Simulation summary

At the r²SCAN with HSE06 band edges + a hydrogenic model with r²SCAN's band mass level, Mg_{Ga} in CuAu-I AlGaAs₂ (ordered alloy, at the chemical-potential limit that minimizes the defect formation energy, μ_Mg = -1.28 eV and μ_Ga = -0.85 eV referenced to the elements) (remark: not checked against measurements) shows a formation energy at the VBM for charge state 0 of 1.19 eV.
According to r²SCAN, one impact of a neutral 50 eV Ar atom on clean (111)-oriented copper surface (incident along the normal, on a line that passes 0.71 Å from Cu at the top and 1.90 Å from Cu at the top, slab at 0 K) (remark: not checked against measurements; one trajectory, not a mean) has a ΔE from the pre-impact slab and free projectile to the relaxed slab and everything that left it, at rest of 1.60 eV.
According to rev-vdW-DF2, CHCHC(C)O* dissociation to CCHC(C)O* + H* at the (101̄5) surface of ruthenium has a breaking C-H bond distance at the TS of 1.63 Å, a modulus of the imaginary harmonic frequency of the transition structure on a rigid slab of 743 cm^-1, a net Bader charge of the adsorbate at the transition state of -1.38 e and a zero-point energy contribution to the forward activation barrier of -0.12 eV.
According to PBE0-D3(BJ), the gas-phase reaction Ga(NEt2)3 → Ga(NHEt)(NEt2)2 + C2H4 (remark: not checked against measurements) has a ΔH‡_298K for a single step of 260.8 kJ mol⁻¹ and a STS − S_reactants at 298 K and 1 bar, single step of -3 J/(mol K).
At the r²SCAN with semicore states level, a Ga atom (bonded to 4 O at 1.81 to 1.88 Å) (the lower in coupling of 2 such) in amorphous In-Ga-Zn oxide (In:Ga:Zn = 3:1:2) (defect-free, quenched sample 4) (remark: such values missed their lab check; a learned potential made the glass) shows a C_Q(⁷¹Ga) of 14.9 MHz.
At the optB88-vdW//r²SCAN+rVV10 level, the reaction Ru(tmm)(CO)3 → Ru(tmm)(CO)2* + CO (Ru(tmm)(CO)3 = tricarbonyl(trimethylenemethane)ruthenium) at a full inhibitor layer of (dimethylamino)trimethylsilane (bound by SiMe3(NMe2) + H* → SiC3H9* + C2H7N; 2.8 per nm²), less one molecule per cell, on a-SiO₂ (4.1 OH/nm²) (1.45 nm² surface unit cell) (remark: not checked against measurements; one patch of a glass that a learned potential made; the slab has a lower form) shows an apparent barrier (transition state vs. separated reactants) of 1.00 eV, an Ea from the adsorbed state of 1.85 eV, an inhibitor-induced shift in transition-state energy (inhibited minus uninhibited surface, each at its best site) of 0.29 eV, a ΔE, separated reactants → adsorbed products of 0.58 eV and a reaction energy between isolated reactants and isolated products of 0.91 eV.
At the HSE06 ΔSCF level, a Si atom (bonded to 3 N at 1.68 to 1.73 Å and 1 Si at 2.30 Å; 2.0 Å from the defect's centre; 5.1 Å into the amorphous Si3N4 from the interface at the N face (000-1) of GaN) at an N vacancy (charge 0; spin moment 1 μB; 5.1 Å into the amorphous Si3N4 from the interface at the Ga face (0001) of GaN) in a stack of Si₃N₄/GaN system (polar GaN orientations) (remark: atoms' shifts narrowly missed their lab check; one small model of the interface; the mean of any spin-split line; includes a wider rearrangement of the stack; atoms move off their sites; the frozen core made Si's shifts 12% too large in test molecules) shows a ΔBE (Si 2p, same atom, with defect minus without) of -1.13 eV.
According to LAK on r²SCAN geometries, an In atom (bonded to 5 O; 3.94 Å from the defect) at an O vacancy holding one H (charge +1; as H on metal; the missing O was bonded to 2 In, 1 Ga and 1 Zn; nearest metals Ga at 2.0 Å, In at 2.3 Å, Zn at 2.3 Å, In at 2.4 Å and Zn at 3.3 Å) in InGaZnO₄ in the amorphous phase (remark: such values missed their lab check, which had only other elements; a learned potential made the glass) has a C_Q (e²qQ/h) of ¹¹⁵In of -218 MHz.
According to scalar-relativistic r²SCAN, an isolated pair of neutral Rh and Pd atoms (lowest electronic state found, the interaction energy over the bare nuclei's repulsion) (remark: not checked against measurements) has a ratio of the interatomic potential to the unscreened nuclear Coulomb repulsion at 0.35 Å of 0.0968, a ratio of the interatomic potential to the unscreened nuclear Coulomb repulsion at 0.4 Å of 0.0757, a ratio of the interatomic potential to the unscreened nuclear Coulomb repulsion at 0.45 Å of 0.0607, a ratio of the interatomic potential to the unscreened nuclear Coulomb repulsion at 0.5 Å of 0.0497, a ratio of the interatomic potential to the unscreened nuclear Coulomb repulsion at 0.6 Å of 0.0340 and a ratio of the interatomic potential to the unscreened nuclear Coulomb repulsion at 0.7 Å of 0.0229.
According to LC-ωPBE-D3(BJ)/SMD//B3LYP-D4, the Ge(OH)₃-NH₂ + HF₂⁻ reaction in water (Ge–N cleavage, cluster model of an oxidized Ge nitride surface) (explicit solvation by 3 further H2O, 1 mol dm⁻³ etchant, by an associative mechanism) (remark: this method missed its lab check) has a Gibbs free energy of the reactant complex relative to the separated reactants at 25 °C of 16.0 kJ mol⁻¹, a Gibbs free energy of the first transition state (Ge-F bond formation) relative to the separated reactants at 25 °C of 30.8 kJ mol⁻¹, a Gibbs free energy of the first intermediate (adduct) relative to the separated reactants at 25 °C of -18.8 kJ mol⁻¹, a G_rel(TS2) at 25 °C (Ge–F bond making, isolated reactants = 0) of 11.1 kJ mol⁻¹, a G_rel of intermediate 2 (adduct, 25 °C, reference: reactants at infinite separation) of -21.4 kJ mol⁻¹ and a ΔG(separated reactants → Ge-N cleavage TS3) at 25 °C of 11.2 kJ mol⁻¹.
According to r²SCAN+rVV10//rev-vdW-DF2, the reaction AlH2(Cp)* → AlH(Cp)* + H* on Al/Ni-terminated NiAl(110) (remark: the same calculation in rev-vdW-DF2 missed its lab check; no saddle, as the path falls straight to the products) has a forward barrier on the proposed reaction coordinate, measured from the adsorbed reactant of 0.06 eV and an apparent activation energy along the proposed path, relative to the reactant in the gas phase of -2.46 eV.
At the RPBE//rev-vdW-DF2 level, the reaction Co(Me-amd)2* + H* → Co(Me-amd)* + HMe-amd* on Co/Si-terminated CoSi(100) (HMe-amd: N,N'-dimethylacetamidine, Me-amd: N,N'-dimethylacetamidinate) (remark: the barrier may be too low, as DFT didn't follow the whole path; the barrier may be far too high, as the path may not begin at the reactant's lowest pose) shows an activation barrier from reactants adsorbed at infinite separation of 1.24 eV.
At the r²SCAN+rVV10 level, a shorted capacitor of polar (Pca21) Hf0.5Zr0.5O2 (001) between Mo(110) electrodes (8 cation planes thick, ordered alloy, bcc Mo strained to fit the film, abrupt single-domain model, polarization counted from cubic fluorite, polarized from bottom to top, with one O vacancy in the outermost layer at the bottom interface, one per 79 Å², neutral cell) (remark: not checked against measurements) shows a ΔE_vac (ref. O₂, 0 K, uncorrected) of 4.54 eV, a Bader electron transfer from the defect to the bottom electrode atoms of 0.82 and an electrons transferred from defect to top-electrode atoms (Bader) of 0.01.
At the B2GP-PLYP-D3(BJ)//ωB97X-D3(BJ) level, the gas-phase ion-pair formation e⁻ + WO2Et2 → WO2Et⁻ (rearranged) + C2H5⁺ + e⁻ (remark: not checked against measurements) shows a thermodynamic threshold energy at 0 K of 8.36 eV.
According to PBEsol (partly with r²SCAN force constants) + T-matrix and Boltzmann transport, C_{Al} in sapphire (aluminium oxide) (charge state +1, off-center C, free-carrier scattering neglected, defect concentration 1×10²⁰ cm⁻³, directionally averaged) (remark: the same calculation in r2SCAN missed its lab check on dopants that give free carriers; the defect's scattering is probably a little low) has a reduction in lattice thermal conductivity at 300 K of 23 % and an excess thermal resistivity at 300 K of 8.2 m K/kW.
At the rev-vdW-DF2 level, the Si-terminated NiSi₂(111) slab with W substituted at one Si site 1.4 Å below the surface (remark: this method missed its lab check on pure metals) shows a substitution energy E_sub (W on the Si site, elemental solid reference states) of 1.70 eV and a segregation energy relative to the equivalent site 4.6 Å below the surface (negative if this site is favored) of 0.19 eV.
At the HSE06//r²SCAN+rVV10 level, the removal of one surface atom as GeO(g) on H/Si₀.₅Ge₀.₅(100)-(2×1) (one H per dimer atom) + 3.3 O(ads) per nm² (surface unit cell of 1.23 nm²) (remark: not checked against measurements; a rebuilt layer, which a real surface needn't reach; an upper bound; one random arrangement of the alloy) shows a removal energy at the easiest site found, with any ligands taken from the surface of 5.03 eV.
At the DD-r²SCAN level, the Hᵢ–V_{O} pair in A-lanthanum(III) oxide (lowest-energy configuration for each charge state) (remark: the spin is unsure; the supercell may bias an open shell's anisotropy; not checked against measurements) shows a lowest principal elastic dipole moment at charge -2 and EF = Ev (positive sign: defect expands the lattice) of 2.6 eV, a median eigenvalue of Pij for q = -2 and EF = Ev (positive = lattice expansion) of 7.7 eV and a largest principal value of the elastic dipole tensor in charge state -2 with the Fermi level at the VBM (positive for lattice expansion) of 7.7 eV.
According to HSE, an O vacancy (charge +1; the missing O was bonded to 1 In and 2 Zn; nearest metals In at 2.0 Å, Zn at 2.0 Å, Zn at 2.5 Å, In at 3.4 Å and In at 3.4 Å) in amorphous In-Ga-Zn oxide (In:Ga:Zn = 1:3:2) (remark: not checked against measurements; a learned potential made the glass) has a relative energy referenced to the average of the two adjacent charge states (if positive, not stable at any Fermi level) of 0.54 eV.
At the HSE level, extra O atom at an interstitial site near the amorphous HfO₂/amorphous InGaZn₄O₇ interface (3.1 Å into the amorphous InGaZn4O7 from interface 1, bonded to 1 Ga + 1 In + 2 Zn at charge 0, bonded to 1 Ga + 1 In + 2 Zn at charge -2) (remark: one site in one model) shows a net spin moment of the cell at charge -1 of 1 Bohr magnetons, a length of the shortest bond formed by the O atom, with Ga, charge state -1 of 1.943 Å, a net atomic charge on the O atom from IAO population analysis, charge state -1 of -1.04 e and a peak single-atom spin from Hirshfeld population analysis, on O, in the -1 charge state of 0.56 Bohr magnetons.
According to r²SCAN+rVV10, a Se atom (bonded to 4 Mo of the surface) of reacted H2Se (split into Se (on Mo) and 2 × H (on Mo)) on bare (110)-oriented molybdenum surface (adsorbed at a surface density of 0.89 × 10¹⁴ per cm²) (remark: other products may be lower) has a minimum adsorbate–substrate bond length d(Se–Mo) of 2.52 Å, a max. Se-Mo bond length (adsorbate-substrate) of 2.85 Å and a vertical position with respect to the top non-H surface atom prior to adsorption of 1.9 Å.
According to r²SCAN, an O atom (bonded to 2 In and 1 Ga; 2.84 Å from the defect) at an O vacancy (charge +2; the missing O was bonded to 3 In and 1 Ga; nearest metals Ga at 2.1 Å, In at 2.4 Å, In at 2.6 Å, Ga at 3.2 Å and In at 3.3 Å) in amorphous In-Ga-O with In:Ga = 2:1 (remark: such values missed their lab check; a learned potential made the glass) has a ¹⁷O C_Q of 5.13 MHz and a ηQ of 0.29.
According to scalar-relativistic r²SCAN, a pair of neutral Ne and Hf atoms in vacuum (lowest electronic state found, relative to the separated-atom limit) (remark: not checked against measurements) has an interaction potential at an internuclear distance of 0.6 Å of 570.1 eV and an interaction potential at an internuclear distance of 0.7 Å of 322.2 eV.
According to rev-vdW-DF2, the reaction SiCl3N(CH3)2* → SiCl2N(CH3)2* + Cl* on Si-terminated C54-TiSi2(111) (remark: this method missed its lab check) has an activation energy (Ea) relative to the adsorbed reactant state of 0.80 eV and an Ea,app (from the gas-phase reactant) of 0.14 eV.
According to LDA, the polar Pca2₁ phase of ZrO₂ with 6.25 cat.% La and compensating vacancies on 1.56% of O sites (zero stress, single Zr₃₀La₂O₆₃ SQS, single domain, axis 1 ∥ long axis, axis 3 ∥ P (fluorite reference)) (remark: not checked against measurements) has a piezoelectric charge coefficient (d33) of -4.0 pm/V, a piezoelectric charge coefficient (d31) of -0.3 pm/V, a piezoelectric charge coefficient (d32) of -3.2 pm/V, a piezoelectric charge coefficient (d15) of -2.2 pm/V, a piezoelectric charge coefficient (d24) of 9.2 pm/V and a thin-film piezoelectric coefficient d33,f along c, substrate-clamped of -5.29 pm/V.
At the GGA-PBEsol level, tetragonal P42/nmc HfO₂ (coherent with the (001) plane of the polar phase at 0% biaxial strain, in its own most stable orientation) (remark: the same calculation in r2SCAN+rVV10 missed its lab check) shows an energy referenced to the polar Pca21 film of 80.2 meV per formula unit.
At the TASK level, near-interface O vacancy in Al₂O₃/Si(001) (1.4 Å inside amorphous Al₂O₃ from interface 1 between Al₂O₃ and the upper (001) surface of Si, site with 2 Al + 1 Si coordination) (remark: one site in one model; a nearby site is lower; a lower state of another sort isn't counted; a lower structure may be missing; the same calculation in HSE06 missed its lab check) shows a spacing of the (q/q−1) and (q+1/q) charge transition levels, U_eff = ε(q/q−1) − ε(q+1/q), at q = +1 of 0.74 eV.
At the rev-vdW-DF2 level, CH3CHC adsorbed on Al-terminated θ-CuAl2(001) (remark: this method missed its lab check) shows a formation energy with CH₄(g) and H₂(g) as reference states of 2.75 eV.
At the ωB97M-V/SMD//B3LYP-D4 level, aqueous-phase Si–O bond cleavage by H2O in a Si(CH₃)(OH)₂-OSiH₃ cluster model of low-k organosilicate glass (+3 explicit H2O, pure H2O, associative) (remark: this method missed its lab check; in ωB97M-V/SMD it lies below a neighboring minimum, so is no barrier from that side) shows a first transition-state Gibbs energy referenced to infinitely separated reactants (silicon–oxygen bond formation and 2 hydrogen transfers, 25 °C) of 103.7 kJ mol⁻¹ and a ΔG(separated reactants → TS2) for Si–O bond cleavage with transfer of hydrogen at 25 °C of 102.2 kJ mol⁻¹.
At the PBE0-D3(BJ)//ωB97X-D3(BJ) level, the gas-phase dissociative electron attachment e⁻ + nPr → CH3CH2CH + H⁻ (parent molecule: propyl radical) (remark: not checked against measurements; a ground state's spin is unsure) shows a thermodynamic threshold energy at 0 K of 3.91 eV.
According to HSE, an O vacancy near the interface between monoclinic HfO₂(001) and amorphous SiO₂, HfO₂ on top (in monoclinic HfO₂, 2.5 Å from interface 1, at a 4-Hf coordinated site) (remark: one site in one model; this method missed its lab check) has an optical level for charge 0 to -1, above the valence-band maximum of monoclinic HfO₂ of 5.94 eV, an energy gained by relaxing the defect in charge state -1 from the geometry of charge state 0 of 0.85 eV, an optical level for charge -1 to 0, above the valence-band maximum of monoclinic HfO₂ of 4.17 eV, an energy gained by relaxing the defect in charge state 0 from the geometry of charge state -1 of 0.92 eV and a configuration coordinate displacement ΔQ for the 0/-1 transition of 2.8 amu^½ Å.
At the r²SCAN level, an O atom (bonded to 3 In and 1 Zn; 3.77 Å from the defect) at an O vacancy holding one H (charge -1; as H on metal; the missing O was bonded to 3 In and 1 Zn; nearest metals In at 1.7 Å, Zn at 2.0 Å, Zn at 2.2 Å, Zn at 2.7 Å and Zn at 3.0 Å) in amorphous In-Zn-O with In:Zn = 1:3 (remark: not checked against measurements; a learned potential made the glass; it may ionize in a larger cell; metals trap two of the electrons, and in HSE06 such forms are almost never as stable as charge +1; without the cell's charged background, about 0.2 eV higher per unit of positive charge; with the core hole its sign may differ) shows an O 1s XPS binding energy shift (initial-state approximation) referenced to the mean of all O sites in the defect-free film of 0.12 eV and a ΔEB(O 1s, initial state) with respect to the same site in the defect-free cell of 0.15 eV.